| crystal | symmetry | experiment | functional | result |
|---|---|---|---|---|
| tetragonal Bi2O2Te (bismuth oxytelluride) | I4/mmm, #139 | - | rev-vdW-DF2 | ρ_calc 9.38 g/cc; energy above the lowest-energy combination of other phases -33 meV per atom; DOS at E_F 0.04 per eV per atom |
| trigonal SeS2 (selenium disulfide) | P-3m1, #164 | - | rev-vdW-DF2 | ρ_calc 3.77 g/cc; energy above the lowest-energy combination of other phases 206 meV per atom |
| rhombohedral Zr3Fe8Si | R-3m, #166 | - | DFT (r2SCAN) | ρ_calc 7.29 g/cc; energy above the lowest-energy combination of other phases 46 meV per atom; cohesive energy (E_coh) 5.16 eV/atom; DOS at E_F 0.61 per eV per atom |
| triclinic Si3Cl4F4 | P1, #1 | - | r²SCAN+rVV10 | ρ_calc 2.05 g/cc; energy above the lowest-energy combination of other phases 56 meV per atom; cohesive energy (E_coh) 4.28 eV/atom |
| PtCuBe4 | F-43m | - | DFT (r2SCAN) | ρ_calc 8.68 g/cc; energy above the lowest-energy combination of other phases 14 meV per atom; cohesive energy (E_coh) 4.55 eV/atom; DOS at E_F 0.22 per eV per atom |
| monoclinic KAsP2O8 | C2/m, #12 | - | DFT (r2SCAN) | ρ_calc 3.24 g/cc; cohesive energy (E_coh) 4.82 eV/atom |
| orthorhombic Ba3GeBr2 | Immm, #71 | - | r²SCAN+rVV10 | ρ_calc 4.64 g/cc; energy above the lowest-energy combination of other phases -12 meV per atom; cohesive energy (E_coh) 3.90 eV/atom |
| Zr3S2 | R32 | - | DFT (r2SCAN) | ρ_calc 5.55 g/cc; cohesive energy (E_coh) 5.82 eV/atom; DOS at E_F 0.361 per eV per atom |
| tetragonal Na2BaSbH | P4/mmm, #123 | - | r²SCAN+rVV10 | ρ_calc 3.85 g/cc; energy above the lowest-energy combination of other phases 77 meV per atom; cohesive energy (E_coh) 2.61 eV/atom |
| CsLiZrS3 | Cmcm | - | DFT (r2SCAN) | ρ_calc 3.67 g/cc; energy above the lowest-energy combination of other phases 7 meV per atom; cohesive energy (E_coh) 4.55 eV/atom |
| KThSe4 | Cmmm | - | DFT-PBEsol | ρ_calc 5.50 g/cc; DOS at E_F 0.11 per eV per atom |
| tetragonal LaSbS | I4/mmm, #139 | - | DFT (r2SCAN) | ρ_calc 6.07 g/cc; energy above the lowest-energy combination of other phases 16 meV per atom; cohesive energy (E_coh) 4.96 eV/atom; DOS at E_F 0.10 per eV per atom |
| YSc2ZrN4 | R3m | - | DFT (r2SCAN) | ρ_calc 5.50 g/cc; energy above the lowest-energy combination of other phases 38 meV per atom; cohesive energy (E_coh) 6.69 eV/atom; DOS at E_F 0.15 per eV per atom |
| orthorhombic BaNi2Ge | Pmmn, #59 | - | DFT (r2SCAN) | ρ_calc 6.64 g/cc; energy above the lowest-energy combination of other phases 19 meV per atom; cohesive energy (E_coh) 4.20 eV/atom; DOS at E_F 0.48 per eV per atom |
| CuAu2TaSe4 | P-42m | - | DFT-PBE | ρ_calc 7.33 g/cc; energy above the lowest-energy combination of other phases 6 meV per atom; cohesive energy (E_coh) 3.94 eV/atom |
| tetragonal Pt5HgSi | P4/mmm, #123 | - | DFT (r2SCAN) | ρ_calc 17.79 g/cc; energy above the lowest-energy combination of other phases 32 meV per atom; cohesive energy (E_coh) 5.12 eV/atom; DOS at E_F 0.63 per eV per atom |
| Rb2TlLuF6 | Fm-3m | - | DFT (r2SCAN) | ρ_calc 5.19 g/cc; energy above the lowest-energy combination of other phases 71 meV per atom; cohesive energy (E_coh) 4.59 eV/atom |
| monoclinic CsGeH3 | Cm, #8 | - | DFT (r2SCAN) | ρ_calc 2.92 g/cc; energy above the lowest-energy combination of other phases 15 meV per atom; cohesive energy (E_coh) 2.51 eV/atom |
| monoclinic Na2Li(SH)3 | Cm, #8 | - | r²SCAN+rVV10 | ρ_calc 1.70 g/cc; energy above the lowest-energy combination of other phases 21 meV per atom; cohesive energy (E_coh) 3.05 eV/atom |
| ScCoP | Pnma | - | DFT (r2SCAN) | ρ_calc 5.46 g/cc; energy above the lowest-energy combination of other phases -21 meV per atom; cohesive energy (E_coh) 5.20 eV/atom; DOS at E_F 0.30 per eV per atom |
| hexagonal Tl3(CO3)F | P6_3/m, #176 | - | DFT (r2SCAN) | ρ_calc 7.82 g/cc; energy above the lowest-energy combination of other phases 6 meV per atom; cohesive energy (E_coh) 4.29 eV/atom |
| monoclinic Sb3S4Cl | P2_1, #4 | - | r²SCAN+rVV10 | ρ_calc 4.30 g/cc; energy above the lowest-energy combination of other phases 9 meV per atom; cohesive energy (E_coh) 3.20 eV/atom |
| tetragonal Zn2Ge3P4 | I4_1/amd, #141 | - | DFT (r2SCAN) | ρ_calc 4.30 g/cc; cohesive energy (E_coh) 3.34 eV/atom; DOS at E_F 0.037 per eV per atom |
| monoclinic KNH2 (potassium amide) | P2_1/m, #11 | density = 1.59 g/cm³ | r²SCAN+rVV10 | ρ_calc 1.80 g/cc; energy above the lowest-energy combination of other phases -102 meV per atom; cohesive energy (E_coh) 3.05 eV/atom |